DFT results

Q: What does r2SCAN, from the optical spectrum give for YCo2Ga3 (Cmcm) (wavelength: 633, thickness: 10)?
A: The free-carrier plasma frequency ω_p is 2.74 eV.

Task: estimate the r2SCAN, from the optical spectrum result for Pd₈Se (#139).
Answer: free-carrier plasma frequency ω_p 3.96 eV

Task: estimate the r2SCAN, from the optical spectrum result for Ca₂Cu₃Ga₆ (#167).
Answer: free-carrier plasma frequency ω_p 3.41 eV

Q: What does r2SCAN, from the optical spectrum give for Zr2CS MAX phase (P63/mmc)?
A: The free-carrier plasma frequency ω_p is 3.28 eV.

Q: What does r2SCAN, from the optical spectrum give for Nb3Pd (Cmmm)?
A: The free-carrier plasma frequency ω_p is 6.01 eV.

Q: What does PBEsol, from the optical spectrum give for ScTe (#194) (wavelength: 555, thickness: 200)?
A: The free-carrier plasma frequency ω_p is 2.31 eV.

Q: What does r2SCAN, from the optical spectrum give for Fe₇Ni (#229)?
A: The free-carrier plasma frequency ω_p is 5.92 eV.

Q: What does r2SCAN+rVV10, from the optical spectrum give for Sc₂BiTe (#194)?
A: The free-carrier plasma frequency ω_p is 3.14 eV.

Q: What does r2SCAN, from the optical spectrum give for MgZn2Sb2 (P-3m1)?
A: The free-carrier plasma frequency ω_p is 2.04 eV.

Task: estimate the r2SCAN+rVV10, from the optical spectrum result for In2Bi (P63/mmc).
Answer: free-carrier plasma frequency ω_p 6.42 eV

Q: What does r2SCAN, from the optical spectrum give for Lu₂AuHg (#225)?
A: The free-carrier plasma frequency ω_p is 5.87 eV.

Task: estimate the r2SCAN, from the optical spectrum result for TiTaOs2 (Fm-3m) (wavelength: 633, thickness: 10).
Answer: free-carrier plasma frequency ω_p 4.84 eV

Task: estimate the r2SCAN, from the optical spectrum result for Fe4Pt (I4/m).
Answer: free-carrier plasma frequency ω_p 5.87 eV

Q: What does r2SCAN, from the optical spectrum give for rock-salt DySe?
A: The free-carrier plasma frequency ω_p is 6.68 eV.

Task: estimate the r2SCAN+rVV10, from the optical spectrum result for La₂Te (#62) (wavelength: 633, thickness: 10).
Answer: free-carrier plasma frequency ω_p 1.80 eV

Task: estimate the r2SCAN, from the optical spectrum result for ScHfPt₆ (#194).
Answer: free-carrier plasma frequency ω_p 3.65 eV